Calculated properties

Mg2TaN3 [C2/m, monoclinic], Cr(Mg) defect, Wyckoff position 2d (0, 0.5, 0.5), growth conditions most favorable for the defect by r²SCAN with HSE06 band edges (remark: further charges may be stable) → formation energy with Fermi level in mid gap -0.80 eV
HfTi2Pt4Sb4(101) slab [I-42m, tetragonal], terminated by Sb over Pt by r2SCAN → work function 4.6 eV
Y5Mg13Cu5 [Cmcm], (021) surface, ending in Mg over Mg and YMg2Cu by r2SCAN → work function 3.3 eV
Ag2GeTeS2 [Imm2], Sb on Ge's site by r²SCAN+rVV10 with HSE06 band edges → transition level above valence band (+1/0) 0.56 eV, transition level below conduction band (+1/0) 0.43 eV, transition level above valence band (0/-1) 0.83 eV, transition level below conduction band (0/-1) 0.16 eV
La3Ag4Si4(100) slab [Immm, orthorhombic], terminated by La3Ag4Si4 over La3Ag4Si4 by r2SCAN → outer atoms move out from slab middle (La) -0.16 Å
KNdS2 [R-3m, rhombohedral], Nd(i) defect by r²SCAN+rVV10 with HSE06 band edges (remark: further charges may be stable) → unpaired electrons outside 4f shells (charge +3) 0.00, unpaired electrons outside 4f shells (charge +2) 1
LiNO3·3H2O(110) slab [Cmcm, orthorhombic], terminated by half a plane of Li over 2 O by r²SCAN+rVV10 → outer atoms move out from slab middle (Li) -1.61 Å
chalcopyrite magnesium germanium diphosphide, V(Ge) defect by r²SCAN with HSE06 band edges (remark: further charges may be stable) → zero phonon line (electron capture at charge +1) 1.50 eV, relaxation energy (electron capture at charge +1) 0.51 eV, mean phonon energy (electron capture at charge +1) 23 meV, lower bound on the Huang Rhys factor (electron capture at charge +1) 21.9, classical barrier to nonradiative capture (electron capture at charge +1) 0.48 eV, emission peak if radiative (electron capture at charge +1) 0.99 eV
L21 CeAu2In(100) slab, terminated by 2 Au over CeIn and, on the other side, terminated by CeIn over 2 Au by r2SCAN → mean surface energy 1.11 J/m², mean tensile surface stress averaged over directions 0.9 N/m
Cu2MgO4 [I41/a], O vacancy by r²SCAN with HSE06 band edges (remark: further charges may be stable) → emission width at 300 K (electron capture at charge +2) 0.26 eV
SiSe2 [I4/mcm], Se on Si's site by r²SCAN+rVV10 with HSE06 band edges (remark: further charges may be stable) → emission width at 300 K (hole capture at charge -1) 0.49 eV
YAg3Te3(10-10) slab [R-3, rhombohedral], terminated by half a plane of YAg3Te3 over YAg3Te3 by r²SCAN+rVV10 → surface energy 0.5 J/m2